Within HSE, Gd$_3$Si$_2$ [P4/mbm] is found to have a calculated band gap E$_g$ of 0.0 eV.

Within HSE, CsCl-type CoSi [Pm$\bar{3}$m] ((001)-layered antiferromagnetic order) is found to have a calculated band gap E$_g$ of 0.0 eV.

Li$_2$MoSe$_4$ [Fd$\bar{3}$m] was studied in PBEsol+DMFT, where its calculated band gap E$_g$ equals 0.5 eV.

Ag$_2$ZnGeSe$_3$Te [Ama2] was studied in r²SCAN, where its calculated band gap E$_g$ equals 0.0 eV.